| Formula | Space group | Case | Method | Remark | Result | lab value |
|---|---|---|---|---|---|---|
| VRh₃Ga₂ | P4/mmm, no. 123 | - | MS2 | - | density of states N(E) averaged over approximately E_F ± 0.2 eV 0.463 states/eV per atom | - |
| V₂Zn₅Fe | C222, no. 21 | - | HSE12s | doubtful: the cell isn't fully relaxed | density of states N(E) averaged over approximately E_F ± 0.2 eV 0.338 states/eV per atom; spin polarization near E_F -1.71 %; maximum spin magnetic moment on a single atom 3.137 μ_B | - |
| CoPt₂Cu | P4/mmm, no. 123 | - | DFT-r2SCAN | - | magnetic moment per atom 0.67 μB/atom | - |
| Cu₂SnSiS₄ | I4̄2m, no. 121 | - | DFT-r2SCAN | - | min. optical phonon freq. at Γ (imag. as negative) 33.91 1/cm | - |
| CaMgSbCl | R-3m | - | rVV10 | - | bulk elastic modulus 41 GPa | - |
| ZnS | P3m1 | - | DFT-HSE06 | - | theoretical band gap 3.43 eV | ZnS (phase not stated): band gap 3.6 eV (300 K) |
| TiNbCu₂ | P4/mmm, no. 123 | on the lattice of TiNbZn2 | DFT-r2SCAN | - | nearest-neighbor distance averaged over all atoms 2.788 angstrom; ⟨d_NN⟩ (Cu site, 12-fold coordination) 2.797 angstrom | - |
| Rh₂PtCu₂Al₃ | Cmm2, no. 35 | - | PET-MAD-S 1.6 (machine-learned potential) | - | bulk elastic modulus 167 GPa | - |